r2SCAN + T-matrix and Boltzmann transport predicts that Pt_i in AlN (aluminium nitride) (uncharged defects, mean over crystal directions) (remark: this method missed its lab check) has a defect concentration at which κ_latt(300 K) is 10% below its defect-free value of 9.6e+17 cm⁻³ and a defect concentration at which κ_latt(300 K) is 50% below its defect-free value of 1.9e+19 cm⁻³.
HSE06 (partly with r2SCAN force constants) + T-matrix and Boltzmann transport predicts that Ge_Zr in monoclinic zirconium oxide (uncharged defects, mean over crystal directions) (remark: the same calculation in r2SCAN missed its lab check; the host's anharmonic force constants fit less well than usual) has a defect concentration at which κ_latt(300 K) is 10% below its defect-free value of 6.8e+19 cm⁻³.
r2SCAN + T-matrix and Boltzmann transport predicts that Ta_C in 4H-carborundum (4H, C(k) site, q = +3, off-center Ta (vacancy-interstitial-like), no phonon-carrier scattering, orientational average) (remark: this method missed its lab check on dopants that give free carriers; the defect's scattering is probably a little low) has a defect concentration at which κ_latt(300 K) is 10% below its defect-free value of 6.7e+17 cm⁻³ and a defect concentration at which κ_latt(300 K) is 50% below its defect-free value of 1.4e+19 cm⁻³.
HSE06 (partly with r2SCAN force constants) + T-matrix and Boltzmann transport predicts that N_i in zinc blende GeSi (ordered model, q = +1, without phonon-carrier scattering) (remark: the same calculation in r2SCAN missed its lab check on dopants that give free carriers; rough, as its electronic state depends on the k-points; the real, disordered material conducts heat much less well) has a defect concentration at which κ_latt(300 K) is 10% below its defect-free value of 1.4e+18 cm⁻³ and a defect concentration at which κ_latt(300 K) is 50% below its defect-free value of 3.3e+19 cm⁻³.
r2SCAN + T-matrix and Boltzmann transport predicts that Bi_Ga in β-gallia (C2/m) (octahedral Ga site, neutral charge state, directionally averaged) (remark: this method missed its lab check) has a defect concentration at which κ_latt(300 K) is 10% below its defect-free value of 1.2e+19 cm⁻³ and a defect concentration at which κ_latt(300 K) is 50% below its defect-free value of 2.4e+20 cm⁻³.
PBEsol (partly with r2SCAN force constants) + T-matrix and Boltzmann transport gives P_i in AlAs (aluminium arsenide) (-1 charge state, excluding phonon scattering by free carriers) (remark: the same calculation in r2SCAN missed its lab check on dopants that give free carriers; the defect's scattering is probably a little low; from a small supercell, whose images affect the defect strongly) a defect concentration at which κ_latt(300 K) is 10% below its defect-free value of 3.1e+18 cm⁻³ and a defect concentration at which κ_latt(300 K) is 50% below its defect-free value of 4.2e+19 cm⁻³.